First-principles data

Task: estimate the r²SCAN+U result for TiPu3Rb2O12 (R-3).
Answer: onset of opposite-spin states below the top of the valence band 0.63 eV and onset of opposite-spin states above the bottom of the conduction band 0.62 eV

Task: estimate the r²SCAN + SOC result for NaInS2 (R-3m).
Answer: spin splitting of the valence band 0.00 meV, VB spin-splitting coefficient α 0.00 eV Å, conduction band spin-splitting energy 0.00 meV and conduction band spin splitting parameter α_c 0.00 eV Å

Task: estimate the r²SCAN+U result for MoCoF6 (R-3).
Answer: effective mass of conduction electrons within the a–b plane 11 mₑ and electron effective mass along c 5.2 mₑ

Q: What does r²SCAN + SOC give for Y3FeCo8 (R-3m)?
A: The magnetic anisotropy constant K is 1.78 MJ/m³, the magnetocrystalline energy is 0.22 meV per magnetic atom, the magnetocrystalline anisotropy field μ₀H_A is 5.2 T, the magnetic hardness parameter is 1.74, the upper bound on (BH)_max is 148 kJ/m³ and the spin magnetization is 0.86 T.